DFT-PBEsol gives As substituting for Te (next to 3 Hf) in a sheet of Hf3TiTe8 (1 in 24) a vacuum work function of 4.9 eV.
DFT (r2SCAN) gives a (101)-oriented film of Co2BaSi2 (roughly 11 angstroms thick, using the ordered phase's crystallographic axes, outermost silicon atoms replaced by arsenic) (remark: doubtful) a vacuum work function of 4.3 eV.
DFT-PBEsol predicts that a (010) slab of Co4IrRu (Amm2, No. 38) (3.9-Å-thick slab) has a vacuum work function of 4.6 eV.
DFT-PBEsol predicts that a (010)-oriented film of Y3Si (about 14 Å thick, with lutetium in place of the outermost yttrium) has a vacuum work function of 3.2 eV.
SOGGA gives Se substituting for At (2-fold site) in a sheet of LaAt3 (1 in 24) (remark: doubtful) a vacuum work function of 5.4 eV.
r²SCAN+SOC gives a (100) slab of IrYSi3 (I4mm, No. 107) (8.3-Å-thick slab) a vacuum work function of 4.3 eV.
EV93 gives a (001) slab of Rh2AsSb (P21/c, No. 14) (8.7-Å-thick slab) a vacuum work function of 4.1 eV.
hybrid DFT (HSE06) predicts that a (101) slab of Pt3Sc2Ca (P4/mmm, No. 123) (12.4-Å-thick slab) has a vacuum work function of 3.5 eV.
DFT (r2SCAN) gives a (010) slab of Sc6PAs5 (C2/m, No. 12) (17.1-Å-thick slab) a vacuum work function of 4.3 eV.
DFT-PBEsol gives a (110) slab of GaFe8 (I4/mmm, No. 139) (6.0-Å-thick slab) a vacuum work function of 5.1 eV.
hybrid DFT (HSE06) predicts that a (110) slab of Ni5Sc4Ca (P4/mmm, No. 123) (9.0-Å-thick slab) has a vacuum work function of 3.3 eV.
hybrid DFT (HSE06) gives a (10-10) slab of In3Pt2La3 (P-62m, No. 189) (6.7-Å-thick slab) a vacuum work function of 2.9 eV.